First-principles data

We ran rev-vdW-DF2//r²SCAN+rVV10 on a neutral As atom on C's site in unterminated diamond(001) surface in its 2×1 reconstruction (1.01 nm² cell) (remark: r2SCAN+rVV10 missed its lab check; a carrier lies partly on the slab's underside; its electronic state is in doubt; the reference's carrier lies at the surface, so it depends on that one's depth) and found that its E_seg(9→2), negative = favourable is -4.01 eV, its energy change on moving the atom from the ninth to the third layer, between dimer rows is -3.18 eV, its E(layer 4, between dimer rows) − E(layer 9) is -2.21 eV, its layer-9-to-layer-4 segregation energy, beneath-dimer-row position, negative values favour segregation is 0.34 eV and its segregation energy to the 6th atomic layer from the 9th (negative = energetically favored) is -0.38 eV.
We ran rev-vdW-DF2//r²SCAN+rVV10 on a neutral Te atom on Ge's site in clean Ge(001)-2×1, strained by −3.0% in its plane (1.20 nm² cell) (remark: r2SCAN+rVV10 missed its lab check; may include the trapping of the dopant's carrier) and found that its E_seg(9→2), negative = favourable is -1.80 eV, its E_seg(9→3), site below a dimer row, negative = favourable is -1.27 eV, its E(layer 4, between dimer rows) − E(layer 9) is -0.70 eV and its segregation energy to the 6th atomic layer from the 9th (negative = energetically favored) is -0.29 eV.
We ran RPBE//r²SCAN+rVV10 on a neutral S atom on Ge's site in Cl-covered Ge(001)-2×1 (1.28 nm² cell) (remark: r2SCAN+rVV10 missed its lab check) and found that its E_seg(9→2), negative = favourable is -0.50 eV, its layer-9-to-layer-4 segregation energy, beneath-dimer-row position, negative values favour segregation is -0.02 eV, its segregation energy to the 6th atomic layer from the 9th (negative = energetically favored) is -0.03 eV and its ΔE_seg (ninth layer to top layer, Cl of that site removed as ½ Cl2), negative if favourable is -0.19 eV.